Calculated properties

[rev-vdW-DF2] ilmenite-type zinc metagermanate in R-3, No. 148, substitutional Bi impurity at the Zn site (BiZn), 1 of 8 replaced: substitution energy = 3.20 eV
[r2SCAN+SOC] Hf6 In1 N1 in R-3, No. 148, substitutional P impurity at the N site (PN), 1 of 4 replaced: substitution energy = 2.38 eV
[DFT-PBEsol] Ti2Ni in Fd-3m, Lu substituting for Ti (14-fold site), 1 in 16: substitution energy = 0.38 eV
[r2SCAN+D3(BJ)] SC16 gallium arsenide, substitutional P impurity at the Ga site (PGa), 1 of 16 replaced: substitution energy = 1.58 eV
[optB88-vdW] Au3 Ba1 Si1 in I4mm, No. 107, substitutional Pt impurity at the Au site (PtAu) (9-fold site), 1 of 15 replaced (remark: doubtful: it includes the strain energy of another functional's geometry): substitution energy = -0.26 eV
[SOGGA] Al2 Pd1 in Fm-3m, No. 225, substitutional Hg impurity at the Al site (HgAl), 1 of 32 replaced (remark: doubtful): substitution energy = 1.06 eV
[DFT-PBEsol] Al1 O4 W1 in Cmmm, No. 65, substitutional K impurity at the W site (KW), 1 of 4 replaced: substitution energy = 4.68 eV
[DFT-HSE06] cubic sodium tetraselenophosphate in I-43m, No. 217, substitutional Sb impurity at the Se site (SbSe), 1 of 16 replaced: substitution energy = 2.46 eV
[DFT-HSE06] La2Ga2Sn in P4/mbm, Al substituting for Sn, 1 in 6: substitution energy = 0.60 eV
[DFT-HSE06] Al2 B1 Ga1 P4 in Amm2, No. 38, substitutional Si impurity at the Al site (SiAl), 1 of 8 replaced (remark: doubtful: it includes the strain energy of another functional's geometry): substitution energy = 1.67 eV
[DFT (LDA)] In3 S4 in I41/amd, No. 141, substitutional Al impurity at the In site (AlIn) (4-fold site), 1 of 12 replaced (remark: doubtful: it includes the strain energy of another functional's geometry): substitution energy = -1.00 eV
[DFT-HSE06] Nb4MoSi3 in C2/c, W substituting for Mo, 1 in 4 (remark: doubtful: it includes the strain energy of another functional's geometry): substitution energy = 0.26 eV
[r2SCAN+D3(BJ)] Al6 Y1 in P4/nbm, No. 125, substitutional Sr impurity at the Y site (SrY), 1 of 4 replaced (remark: doubtful: it includes the strain energy of another functional's geometry): substitution energy = 1.06 eV
[rev-vdW-DF2] tantalum arsenide in I41md, No. 109, substitutional W impurity at the Ta site (WTa), 1 of 18 replaced (remark: doubtful: it includes the strain energy of another functional's geometry): substitution energy = 1.39 eV
[DFT-PBEsol] Ba1 Ga3 Mn1 in P4/mmm, No. 123, substitutional Zn impurity at the Ga site (ZnGa), 1 of 18 replaced (remark: doubtful): substitution energy = 0.84 eV
[vdW-DF-C09] stannite-type Cu2HgGeS4, substitutional Ti impurity at the Hg site (TiHg), 1 of 5 replaced (remark: doubtful: it includes the strain energy of another functional's geometry): substitution energy = -1.49 eV